At the HISS level, substitutional rhodium on the hafnium site (Rh_Hf) in monoclinic HfO2 in P21/c, monoclinic (total magnetic moment 3 μB for q = +2 and 2 μB for q = +1) (remark: the same atoms are lower as another defect; the spin is unsure; a lower electronic state was found; such values missed their lab check) shows an emission bandwidth at 0 K for electron capture by a center of charge +2 of 0.54 eV. According to DD-r2SCAN, iridium in an interstitial position (Ir_i) in β-Si3N4 (total magnetic moment 2 μB for q = +1 and 1 μB for q = 0) (remark: such values missed their lab check) has an emission bandwidth at 0 K for electron capture by a center of charge +1 of 0.40 eV and an emission FWHM at 0 K for hole capture in charge state 0 of 0.48 eV. At the HISS level, a nickel–sulfur defect pair (Ni_i–S_Si) in Si (N↑ − N↓ equivalent to 1 μB at q = +1 and 0 μB at q = 0, higher-lying local minimum at q = +1) (remark: it has rearranged away from the named sites; such values missed their lab check) shows an emission bandwidth at 0 K for electron capture by a center of charge +1 of 0.15 eV and an emission FWHM at 0 K for hole capture in charge state 0 of 0.15 eV. At the HSE06 level, Cl on C's site next to a vacancy of C in 4H-SiC in P63mc (on the hexagonal site of C and the hexagonal site of C, net spin 1 μB at charge 0 and 0 μB at charge -1) (remark: such values missed their lab check) shows an emission FWHM at 0 K for hole capture in charge state -1 of 0.48 eV.